compound & space group & case & functional & result \\
\hline
hexagonal Ca3PdIn3Sn2 & P-62m, hexagonal & (10-10) surface plane, 6.5 Å film & HSE06 & vacuum work function 3.77 eV \\
triclinic Mg4ZnSTe2Se2 & P1, triclinic & - & SCAN0 & calculated Eg 4.05 eV \\